Substitutional N on the O site in magnesia (MgO) (charge +2, spin 1/2, about C2v symmetry, nucleus: Mg with 5 O at 2.01 to 2.11 Å and 1 N at 2.33 Å, 2.33 Å from the atom with the most spin, mean of 2 alike) was studied in HSE06 (remark: this charge is never the stable one), where its ²⁵Mg quadrupolar coupling constant CQ equals 5.39 MHz, its η equals 0.22, its ∫(ρ↑ − ρ↓) dV over the atom's Voronoi cell equals 0.022 electrons, its site-projected net spin of p character (PAW sphere) equals 0.003 electrons and its integrated d spin density inside the atomic PAW sphere equals 0.003 electrons.
Within DD-PBE0 on HSE06 geometries, substitutional Mg on the Si site neighboring substitutional N on the O site in alpha-quartz silicon dioxide (charge 0, spin 1/2, about C1 symmetry, nucleus: Mg with 3 O at 1.84 to 2.30 Å and 1 N at 2.10 Å, part of the defect, 2.1 Å from the atom with the most spin) is found to have a ²⁵Mg quadrupolar coupling constant CQ of -21.5 MHz and a ∫(ρ↑ − ρ↓) dV over the atom's Voronoi cell of 0.000 electrons.
Substitutional Mg on the Al site neighboring a vacancy on the Al sublattice in alpha-aluminium oxide (charge -1, spin 1/2, about C1 symmetry, nucleus: Mg with 5 O at 1.90 to 2.07 Å, part of the defect, 3.74 Å from the atom with the most spin) was studied in DD-PBE0 on HSE06 geometries (remark: the ground state is unsure), where its ²⁵Mg quadrupolar coupling constant CQ equals 10.2 MHz and its ∫(ρ↑ − ρ↓) dV over the atom's Voronoi cell equals 0.000 electrons.
Within r2SCAN on HSE06 geometries, substitutional Mg on the In site in bixbyite indium sesquioxide (charge 0, spin 1/2, on the In site with 6 O at a mean 2.19 Å, about C2 symmetry, nucleus: Mg with 6 O at 2.09 to 2.17 Å, part of the defect, 2.09 Å from the atom with the most spin) (remark: a lower, rearranged state exists; the sign means little, as η is near 1) is found to have a ²⁵Mg quadrupolar coupling constant CQ of 4.04 MHz.
Within DD-PBE0 on HSE06 geometries, substitutional Mg on the Hf site in monoclinic hafnium dioxide (P21/c, No. 14) (charge -1, spin 1/2, about C1 symmetry, nucleus: Mg with 6 O at 2.02 to 2.25 Å, part of the defect, 2.17 Å from the atom with the most spin) (remark: this charge is never the stable one) is found to have a ²⁵Mg quadrupolar coupling constant CQ of 4.71 MHz and a ∫(ρ↑ − ρ↓) dV over the atom's Voronoi cell of -0.004 electrons.
Within r2SCAN on HSE06 geometries, Mg on Si's site next to interstitial H in β-Si3N4 (P63/m) (charge 0, spin 1/2, about Cs symmetry, nucleus: Mg with 4 N at 1.92 to 2.07 Å and 1 H at 2.12 Å, part of the defect, 1.94 Å from the atom with the most spin) is found to have a ²⁵Mg quadrupolar coupling constant CQ of 16.8 MHz and a ∫(ρ↑ − ρ↓) dV over the atom's Voronoi cell of -0.002 electrons.